Computed values

Crystal, Case, Functional, Remark, Result
reaction Mo((CH3)3CN)2(N(CH3)2)2* → Mo((CH3)3CN)2(CH3NCH2)(N(CH3)2)* + H* on Mo(110) precovered with 4.6 O per nm², in-plane cell area 1.75 nm², harmonic transition-state theory on optB88-vdW//rev-vdW-DF2, "the same calculation in rev-vdW-DF2 missed its lab check on clean surfaces' barriers; may be too fast, as any rise to the separated fragments isn't counted", "log10 of the forward rate coefficient in s⁻¹ at 200 °C 8.6; log10 of the forward rate coefficient in s⁻¹ at 300 °C 9.3; log10 of the forward rate coefficient in s⁻¹ at 400 °C 9.8; log10 of the probability of reaction per impinging gas molecule at 300 °C, provided the layer does not block it 0.0"
surface reaction BH₂N(C(CH₃)(NCH₃))(CH₃)(ads) → Me-amd(ads) + BH₂(ads) on Ru(10-15), "Me-amd: N,N'-dimethylacetamidinate", harmonic transition-state theory on optB88-vdW//rev-vdW-DF2, the same calculation in rev-vdW-DF2 missed its lab check on barriers, "log10 of the forward rate coefficient in s⁻¹ at 200 °C 5.8; log10 of the forward rate coefficient in s⁻¹ at 300 °C 7.2; log10 of the forward rate coefficient in s⁻¹ at 400 °C 8.2; log10 k_b (s⁻¹ per site, unit coverages) at 300 °C 2.3; log10 of the reactive sticking coefficient at 300 °C 0.0"
the reaction CH2CCH* + O* → CH2CC* + OH* on Ir(211), -, harmonic transition-state theory on optB88-vdW//rev-vdW-DF2, the same calculation in rev-vdW-DF2 missed its lab check on barriers, "log10(k_f/s⁻¹) at 200 °C, per site at unit coverages -4.6; log10(k_f/s⁻¹) at 300 °C, per site at unit coverages -1.5; log10(k_f/s⁻¹) at 400 °C, per site at unit coverages 0.7; log10 k_b (s⁻¹ per site, unit coverages) at 300 °C -2.7"